Computed values

r2SCAN run on hcp Ru(10-10) with 16.3 O atoms per nm², deposited at random and annealed, mean of 2 samples, cut with its top layer 0.78 Å above the next, 92 Å² surface cell finished: mean Ru–O bond distance across the interface between added atoms and substrate = 1.98 angstrom
r²SCAN on HSE06 geometries run on InGaZnO4 (IGZO) in P2/m, complex of a vacant zinc site and a silicon atom occupying a gallium lattice site (Vac_Zn–Si_Ga), Ga and Zn ordered in rows, charge 0, spin 1/2, about C1 symmetry, nucleus: Ga with 5 O at 1.87 to 2.18 Å, 1.89 Å from the atom with the most spin (remark: this charge is never the stable one) finished: ⁶⁹Ga quadrupolar coupling constant CQ = -10.2 MHz, Voronoi spin population of the atom = -0.009 electrons